At the r²SCAN molecular dynamics level, one impact of a neutral 25 eV Ar atom on α-cristobalite SiO2(101) with 4.9 F per nm² (incident along the normal, aimed at a point 0.1 Å from the highest Si atom, on a line that passes 0.72 Å from F 1.3 Å above the top and 0.10 Å from Si 0.1 Å below the top, slab at 0 K) (remark: one trajectory, not a mean) shows a maximum depth d_max of Ar below the topmost host atom (negative above it) of -1.26 Å, a smallest projectile–F internuclear distance during the collision of 1.62 Å, a smallest projectile–O internuclear distance during the collision of 1.95 Å, a smallest projectile–Si internuclear distance during the collision of 2.11 Å, a max. recoil energy (target Si atoms) of 2.32 eV and a max. recoil energy (target O atoms) of 2.03 eV.
According to r²SCAN molecular dynamics, one impact of a neutral 50 eV Ar atom on Si(111) surface terminated by one H per top-layer Si, after replacement of 7.8 per nm² of the H by Cl (incident at 0° to the surface normal, trajectory 1.72 Å from Cl (height 2.1 Å above the top) and 1.72 Å from a top-level Si, 0 K slab) (remark: the slab is thin for this impact; one trajectory, not a mean) has a maximum depth d_max of Ar below the topmost host atom (negative above it) of 5.17 Å.
According to r²SCAN molecular dynamics, one impact of a neutral 25 eV Ar atom on initially bare monoclinic HfO2(-111), after adding 10.7 HCl per nm² (incident along the normal, on a line that passes 1.65 Å from Cl 1.4 Å below the top and 0.67 Å from H 4.0 Å below the top, slab at 0 K) (remark: one trajectory, not a mean) has a maximum depth d_max of Ar below the topmost host atom (negative above it) of 4.37 Å, a smallest projectile–Cl internuclear distance during the collision of 2.21 Å, a smallest projectile–H internuclear distance during the collision of 1.56 Å, a smallest projectile–Hf internuclear distance during the collision of 2.07 Å and a smallest projectile–O internuclear distance during the collision of 1.84 Å.
At the r²SCAN molecular dynamics level, one impact of a neutral 25 eV Ar atom on initially bare Ru(0001), after adding 15.9 O per nm² (incident along the normal, on a line that passes 0.79 Å from O 1.2 Å above the top and 0.77 Å from Ru at the top, slab at 0 K) (remark: one trajectory, not a mean) shows a maximum depth d_max of Ar below the topmost host atom (negative above it) of -1.67 Å, a smallest projectile–O internuclear distance during the collision of 1.59 Å, a smallest projectile–Ru internuclear distance during the collision of 1.85 Å, a max. recoil energy (target Ru atoms) of 3.46 eV and a max. recoil energy (target O atoms) of 4.01 eV.
According to r²SCAN molecular dynamics, one impact of a neutral 25 eV Ar atom on single free layer of graphene (θ = 0°, trajectory passing 0.76 Å from one outermost C and 0.86 Å from a second outermost C, substrate at 0 K) (remark: one trajectory, not a mean) has a maximum depth d_max of Ar below the topmost host atom (negative above it) of -0.82 Å, a smallest projectile–C internuclear distance during the collision of 1.71 Å and a max. recoil energy (target C atoms) of 3.38 eV.